DFT results

hydrogen at an interstitial site near the junction of monoclinic-phase HfO₂(001) and amorphous SiO₂, on the a-SiO₂ side, 0.5 Å from interface 1, bonds: 1 O at charge +1, 2 Hf at charge -1 by TASK (remark: one site in one model; a metastable level in HSE06; the H stays a proton, with its electrons on the stack's own atoms; its depth differs with its charge; the same calculation in HSE06 missed its lab check) -> transition level above valence band of monoclinic HfO2 (0/-1) 2.42 eV